Computed values

amorphous Al2O3 with 7.2 F per nm², reaction Ru(dmbd)(CO)3 → Ru(dmbd)(CO)2* + CO (Ru(dmbd)(CO)3 = tricarbonyl(2,3-dimethylbutadiene)ruthenium), 1.11 nm² cell by rev-vdW-DF2//r2SCAN+rVV10 (remark: r2SCAN+rVV10 missed its lab check on barriers; one patch of a glass that a learned potential made; the slab has a lower form) => activation barrier from the adsorbed state 1.55 eV, ΔETS (vs. separated reactants) 0.47 eV
a-SiO2 in the dried state (surface concentration of free OH: 1.4/nm²) with Si sites that are strained and exposed, reaction Ru(EtCp)2 → RuC14H17* + H* (Ru(EtCp)2 = bis(ethylcyclopentadienyl)ruthenium) at a full inhibitor layer of aniline (bound by aniline → C6H6N* + H*; 1.4 per nm²), less one molecule per cell,, 1.45 nm² supercell by HSE06-D3(BJ)//r2SCAN+rVV10 (remark: not checked against measurements; an unconfirmed saddle; crowded by its periodic images; one patch of a glass that a learned potential made; the slab has a lower form) => activation barrier from the adsorbed state 0.80 eV
TiN(111), with a full layer of O in the places of the next N, and H on one O in three, reaction C5H13O3Si* + H2O → C5H14O3Si + OH* at a full inhibitor layer of trimethoxy(propyl)silane (bound by Si(nPr)(OMe)3 + H* → SiC5H13O2* + CH4O; 1.8 per nm²), 1.62 nm² cell by RPBE//r2SCAN+rVV10 (remark: r2SCAN+rVV10 missed its lab check on layers' densities and losses; a higher saddle may lie on the way) => activation barrier from the adsorbed state 2.12 eV, ΔETS (vs. separated reactants) 1.86 eV
wurtzite CoO(0001) with 5.7 bridging OH per nm² (a model of cobalt's native oxide), reaction Ru(PhEt)(Et-chd) → Ru(PhEt)* + Et-chd (Ru(PhEt)(Et-chd) = (1-ethyl-1,4-cyclohexadiene)(ethylbenzene)ruthenium), 1.40 nm² cell by rev-vdW-DF2//r2SCAN+rVV10 (remark: r2SCAN+rVV10 missed its lab check on barriers; a lower path may exist; crowded by its periodic images; this method nearly closes the oxide's gap) => activation barrier from the adsorbed state 1.14 eV